DFT results

At the r2SCAN+rVV10 level, Sc2 Se6 Tl3 V1 (space group C2/m, No. 12) shows a net magnetic moment μ of 0.17 μ_B/atom.